Computed values

| compound | system | method | remark | result |
|---|---|---|---|---|
| GaSb-I | Be–vacancy defect pair (Be_Ga–V_Sb), charge +2, C3v symmetry, local vibrational mode: the 2nd highest of 2 | r²SCAN | - | proportion of the vibrational mode's kinetic energy localised on the beryllium of the defect 0.91; vibration angle of the defect's Be atom from a ⟨111⟩ direction 0 ° |
| ZB InP | P–P defect pair (P_In–P_In), charge 0, C1 symmetry, local vibrational mode: the 6th highest of 15 found about its light atoms, mostly of atoms other than the defect's P and P, in a phonon gap | r²SCAN | further local modes may be missing | fractional contribution to the mode's kinetic energy from one P neighbor 2.29 Å from the defect P (top contributor of 2 such neighbors) 0.44; fraction of the mode's kinetic energy on one P atom 2.27 Å from the defect P atom 0.09; fraction of the mode's kinetic energy on one P atom 2.22 Å from the defect P atom 0.08; fraction of the mode's kinetic energy on one P atom 2.19 Å from the defect P atom 0.04; mode KE fraction on a P neighbor at 2.29 Å from the defect P (lower value of 2 such neighbors) 0.04; share of the mode's kinetic energy on the defect's P with the shorter distance to its nearest P 0.03 |